First-principles data

We ran DFT-PBEsol on Ba<sub>2</sub>CaNb<sub>3</sub>O<sub>9</sub> in Cmmm (+2% uniaxial strain parallel to [100]) and found that its unit cell dimension a is 5.843 Å, its b lattice parameter is 16.95 Å, its lattice parameter c is 4.031 Å, its density is 6.135 g cm⁻³, its mean nearest-neighbor separation is 2.177 Å and its minimum distance from Ba to its nearest neighbors is 2.824 Å. When a sheet of Sb2Se3 is calculated with DFT-PBEsol, the E<sub>vac</sub> − E<sub>CBM</sub> is 4.45 eV. We ran DFT (LDA) on GaAlP2 in Cm and found that its mean atomic volume is 19.8 A^3/atom. We ran MACE-MPA-0 (machine-learned potential) on MgCd2Zn3O6 in Cm (-3% uniaxial strain along [001]) and found that its strain energy per atom is 2.899 meV/atom and its σ (uniaxial, tension positive) is -2.170 GPa. We ran DFT-PBEsol on Fe2AsI in P-6m2 (on the lattice of Fe2AsBr) and found that its density of states within about 0.2 eV of the Fermi energy is 0.933 states/eV per atom, its average v<sub>F</sub> is 1.859 10⁵ m/s, its spin polarization near the Fermi level is -56.62 % and its largest local magnetic moment (spin contribution) is 1.722 μB. When ordered W<sub>0.75</sub>Mo<sub>0.25</sub>Se<sub>2</sub> in Imm2 (under biaxial strain of +1.6% in the (010) plane) is calculated with PBE+D3(BJ), the mean atomic volume is 20.4 A^3/atom. When Na<sub>4</sub>MnSiF<sub>12</sub> in R-3m is calculated with DFT-PBEsol, the magnetic moment is 0.17 μB/atom. When NaLiBi2O6 in R3 is calculated with MACE-MPA-0 (machine-learned potential), the lowest q = 0 optical phonon frequency ν<sub>opt</sub> (minus sign if imaginary) is 87.38 cm⁻¹. When WC-type tantalum mononitride (+1.5% (0001) biaxial strain, out-of-plane dimension fixed) is calculated with DFT-PBEsol, the density of states within about 0.2 eV of the Fermi energy is 0.038 states/eV per atom, the strain energy per atom is 12.71 meV/atom and the mean in-plane stress (negative in compression) is 12.45 GPa. We ran DFT (LDA) on HgSbNI<sub>2</sub> in Amm2 and found that its electron effective mass is 0.74 m0. When ordered Ge<sub>0.5</sub>Sn<sub>0.5</sub>O<sub>2</sub> in F-43m is calculated with DFT-PBE, the mean atomic volume is 25.2 A^3/atom. We ran r2SCAN+D3(BJ) on tetragonal potassium niobium oxide and found that its lowest q = 0 optical phonon frequency ν<sub>opt</sub> (minus sign if imaginary) is -117.9 cm⁻¹, its one-third of the trace of the high-frequency dielectric tensor is 5.144, its direction-averaged n(0) is 2.268 and its n<sub>e</sub> − n<sub>o</sub> is -0.196. Experimentally, KNbO3 (Amm2) has an electronic permittivity of 4.5 (single crystal, at 1060 nm, square of refractive index at 1.06 um) and a refractive index of 2.3. Experimentally, KNbO3 (orthorhombic, Amm2) has a size of the birefringence of 0.1789 (single crystal, at 532 nm).